Formula  Symmetry  Theory  Result
Ce2RhIn8  P4/mmm  DFT (PBE)  E_f -0.43 eV/atom
KMnVO4  Cmcm  r²SCAN+U  crystal density 3.58 g cm⁻³; decomposition energy ΔEd (compound minus competing phases) 51 meV per atom